At the DFT (PBE) level, the point defect In_Sn (site 3 of 5) in Sn5Ge4Si (Cm, no. 8) (site fraction 1/15) shows an electronic density of states near the Fermi level (within about 0.4 eV) of 0.108 states/eV per atom. According to DFT-LDA, CdZn2SSe2 (Cm, no. 8) has an electron effective mass of 0.08 m0.